Simulation summary

NiFe (P6̄m2) | r2SCAN | net magnetic moment 1.68 μB/atom; vs experimental value: Fe0.5Ni0.5 (alloy, Fm-3m): saturation moment per atom 1.56 μB (single crystal, 300 K, disordered, volume magnetization)